Simulation summary

formula & symmetry & system & method & remark & distance between the Ti-N neighbours that the load stretches most (at 14% shear strain) [Å] & distance between the Ti-N neighbours that the load stretches most (at 17.5% shear strain) [Å] & distance between the Ti-N neighbours that the load stretches most (at 21% shear strain) [Å] & distance between the Ti-N neighbours that the load stretches most (at 24.5% shear strain) [Å] & distance between the Ti-N neighbours that the load stretches most (at 28% shear strain) [Å] \\
\hline
TiN & Fm-3m & relaxed (110)[1-10] shear, constant hydrostatic P = 8 GPa, stress and strain measured from the pressurized state & r2SCAN & past the first instability in r2SCAN & 2.282 & 2.338 & 2.398 & 2.459 & 2.521 \\